## HoGaO3 in P63cm
r2SCANh results
remark: 4f levels left out
theoretical band-gap energy: 4.56 eV

## cubic Sm₂O₃
DFT-HSE06 results
remark: 4f levels left out
theoretical direct gap Eg^dir: 5.30 eV
measured: band gap 5.0 eV (cubic)

## KTl2In3Se6 in C2/m, neutral In vacancy, In-rich
r2SCAN+rVV10 results
formation energy: 3.76 eV

## K₄Bi₂H in P4₂/mbc
DFT-r2SCAN results
volume: 36.7 Å³ per atom